Simulation summary

At the r2SCAN + spin-orbit coupling level, p-type conduction in strontium orthostannate (Sr2SnO4) [P42/ncm] (remark: The holes are so heavy that they may hop rather than move in bands, which the calculation assumes) shows a 900 K Seebeck coefficient when doped to 1e+18 carriers per cubic centimeter of 864 μV K⁻¹, a 900 K Seebeck coefficient when doped to 1e+19 carriers per cubic centimeter of 666 μV K⁻¹, a 900 K Seebeck coefficient when doped to 1e+20 carriers per cubic centimeter of 468 μV K⁻¹ and a 900 K Seebeck coefficient when doped to 1e+21 carriers per cubic centimeter of 272 μV K⁻¹. According to HSE06 + spin-orbit coupling, electrons in BaSrHfSnO6 [F-43m] has a 900 K Seebeck coefficient when doped to 1e+18 carriers per cubic centimeter of -507 μV K⁻¹, a 900 K Seebeck coefficient when doped to 1e+19 carriers per cubic centimeter of -311 μV K⁻¹ and a 900 K Seebeck coefficient when doped to 1e+20 carriers per cubic centimeter of -140 μV K⁻¹. At the r2SCAN + spin-orbit coupling level, holes in Sc2S3 [C2/m] shows a 900 K Seebeck coefficient when doped to 1e+18 carriers per cubic centimeter of 682 μV K⁻¹, a 900 K Seebeck coefficient when doped to 1e+19 carriers per cubic centimeter of 490 μV K⁻¹, a 900 K Seebeck coefficient when doped to 1e+20 carriers per cubic centimeter of 297 μV K⁻¹ and a 900 K Seebeck coefficient when doped to 1e+21 carriers per cubic centimeter of 133 μV K⁻¹. According to r2SCAN + spin-orbit coupling, holes in LuBi3O6 [R-3] has a 900 K Seebeck coefficient when doped to 1e+18 carriers per cubic centimeter of 778 μV K⁻¹, a 900 K Seebeck coefficient when doped to 1e+19 carriers per cubic centimeter of 580 μV K⁻¹, a 900 K Seebeck coefficient when doped to 1e+20 carriers per cubic centimeter of 382 μV K⁻¹ and a 900 K Seebeck coefficient when doped to 1e+21 carriers per cubic centimeter of 186 μV K⁻¹. According to r2SCAN + spin-orbit coupling, n-type conduction in CaK2O7V2 [P-1] (remark: The electrons are so heavy that they may hop rather than move in bands, which the calculation assumes) has a 900 K Seebeck coefficient when doped to 1e+18 carriers per cubic centimeter of -828 μV K⁻¹, a 900 K Seebeck coefficient when doped to 1e+19 carriers per cubic centimeter of -629 μV K⁻¹, a 900 K Seebeck coefficient when doped to 1e+20 carriers per cubic centimeter of -430 μV K⁻¹ and a 900 K Seebeck coefficient when doped to 1e+21 carriers per cubic centimeter of -231 μV K⁻¹. At the r2SCAN + spin-orbit coupling level, p-type conduction in S2SeSr3 [P-3m1] shows a 900 K Seebeck coefficient when doped to 1e+18 carriers per cubic centimeter of 686 μV K⁻¹, a 900 K Seebeck coefficient when doped to 1e+19 carriers per cubic centimeter of 488 μV K⁻¹, a 900 K Seebeck coefficient when doped to 1e+20 carriers per cubic centimeter of 296 μV K⁻¹ and a 900 K Seebeck coefficient when doped to 1e+21 carriers per cubic centimeter of 137 μV K⁻¹. According to DFT-HSE06, n-type conduction in NaSmTe2 [R-3m] has a 900 K Seebeck coefficient when doped to 1e+18 carriers per cubic centimeter of -655 μV K⁻¹, a 900 K Seebeck coefficient when doped to 1e+19 carriers per cubic centimeter of -457 μV K⁻¹, a 900 K Seebeck coefficient when doped to 1e+20 carriers per cubic centimeter of -264 μV K⁻¹ and a 900 K Seebeck coefficient when doped to 1e+21 carriers per cubic centimeter of -104 μV K⁻¹. At the HSE06 + spin-orbit coupling level, p-type conduction in Cu2RbTaTe4 [Ama2] shows a 900 K Seebeck coefficient when doped to 1e+18 carriers per cubic centimeter of 675 μV K⁻¹, a 900 K Seebeck coefficient when doped to 1e+19 carriers per cubic centimeter of 477 μV K⁻¹, a 900 K Seebeck coefficient when doped to 1e+20 carriers per cubic centimeter of 283 μV K⁻¹ and a 900 K Seebeck coefficient when doped to 1e+21 carriers per cubic centimeter of 112 μV K⁻¹. At the r2SCAN + spin-orbit coupling level, electrons in Pd2P2O7 [C2/c] (remark: The undoped crystal's own electrons and holes change the coefficient by 10 μV/K or more up to 10¹⁸ per cm³ at 900 K, and the second set's often at heavier doping and lower temperature too. Those values hang on the gap, and on giving electrons and holes the same relaxation time. r2SCAN usually makes a gap too narrow. HSE06 gives these bands a gap of 2.85 eV) shows a 900 K Seebeck coefficient when doped to 1e+18 carriers per cubic centimeter of -643 μV K⁻¹, a 900 K Seebeck coefficient when doped to 1e+19 carriers per cubic centimeter of -568 μV K⁻¹, a 900 K Seebeck coefficient when doped to 1e+20 carriers per cubic centimeter of -375 μV K⁻¹ and a 900 K Seebeck coefficient when doped to 1e+21 carriers per cubic centimeter of -184 μV K⁻¹. According to r2SCAN + spin-orbit coupling, p-type conduction in BaCaS4Si [P21/m] has a 900 K Seebeck coefficient when doped to 1e+18 carriers per cubic centimeter of 730 μV K⁻¹, a 900 K Seebeck coefficient when doped to 1e+19 carriers per cubic centimeter of 532 μV K⁻¹, a 900 K Seebeck coefficient when doped to 1e+20 carriers per cubic centimeter of 335 μV K⁻¹ and a 900 K Seebeck coefficient when doped to 1e+21 carriers per cubic centimeter of 150 μV K⁻¹. According to HSE06 + spin-orbit coupling, n-type conduction in bismuthyl nitrate (BiO(NO3)) [Aem2] has a 900 K Seebeck coefficient when doped to 1e+18 carriers per cubic centimeter of -723 μV K⁻¹, a 900 K Seebeck coefficient when doped to 1e+19 carriers per cubic centimeter of -525 μV K⁻¹, a 900 K Seebeck coefficient when doped to 1e+20 carriers per cubic centimeter of -326 μV K⁻¹ and a 900 K Seebeck coefficient when doped to 1e+21 carriers per cubic centimeter of -132 μV K⁻¹. At the r2SCAN + spin-orbit coupling level, p-type conduction in orthorhombic O5TiY2 [Pnma] shows a 900 K Seebeck coefficient when doped to 1e+18 carriers per cubic centimeter of 782 μV K⁻¹, a 900 K Seebeck coefficient when doped to 1e+19 carriers per cubic centimeter of 583 μV K⁻¹, a 900 K Seebeck coefficient when doped to 1e+20 carriers per cubic centimeter of 385 μV K⁻¹ and a 900 K Seebeck coefficient when doped to 1e+21 carriers per cubic centimeter of 186 μV K⁻¹.